Calculated properties

When ScRhAu2 (space group P4/mmm) (+1.5% strain applied along the [110] axis) is calculated with MS2, the theoretical band gap is 0.0 eV.

When PdS2F (space group C2221) is calculated with SevenNet-0 (machine-learned potential), the volume is 16 Å³ per atom.

When ordered Ga0.5In0.5F2 (space group C2/c) is calculated with PET-MAD-S 1.6 (machine-learned potential) (remark: without LO-TO splitting), the highest zone-center phonon frequency is 593 cm⁻¹.

When B5P2AsBi2 (space group C2) (at p = 20 GPa) is calculated with GW (G0W0 from r²SCAN), the theoretical band gap is 1.5 eV.

We ran PBEsol on PdAu2Sn4 (space group R-3m) (+2% strain applied along the [0001] axis) and found that its density of states within about 0.2 eV of the Fermi level is 0.417 states/eV per atom, its energy relative to the unstrained cell is 1.709 meV/atom and its uniaxial stress, positive in tension is 1.250 GPa.

We ran optB88-vdW on GaGeSb2 (space group R-3m) and found that its density of states within about 0.2 eV of the Fermi level is 0.540 states/eV per atom and its mean Fermi velocity is 10.65 10⁵ m/s.

When Ag2CS3 (space group P21/m) is calculated with BEEF-vdW, the volume is 23 Å³ per atom.

When In4TeSeS2 (space group Cm) is calculated with PET-OMat-S+D3(BJ) (machine-learned potential), the formation energy is -0.5 eV per atom.

When Ta2Al (space group Fmmm) is calculated with N12, the volume is 17 Å³ per atom.

When Ba2CaH6 (space group Fm-3m) is calculated with HSE06, the mean electron effective mass is 0.40 electron masses.

When ZrTiSn2C4 (space group P3m1) is calculated with r2SCAN, the volume is 15 Å³ per atom.

We ran HISS+SOC on SrLaAg2Sn2 (space group P-3m1) and found that its density of states within about 0.2 eV of the Fermi level is 0.415 states/eV per atom.